crystal & symmetry & functional & lowest ω$_{opt}$(Γ) (< 0 if imaginary) [1/cm] \\
\hline
cubic ordered Mg$_{0.25}$Zn$_{0.75}$Se & P$\bar{4}$3m & WC & 61.63 \\